DFT results

PBEsol run on Fe2NiPdTe8 (C2/m), in the Fe2PdPtTe8 lattice finished: average nearest-neighbor distance ⟨dNN⟩ = 2.554 angstrom, mean distance d_avg of the 6 nearest atoms from the Ni site = 2.596 angstrom
PBEsol run on InGaAlSb3 (Cm) finished: mean atomic volume = 30.6 Å^3/atom
PBEsol run on Ga2Sn4BiAs (Aem2) finished: mean density of states in a window of roughly ±0.4 eV centred on EF = 0.174 states/eV per atom
MACE-MPA-0 (machine-learned potential) run on Ti2SiWC4 (P3m1) finished: formation energy from the elements = -0.02 eV per atom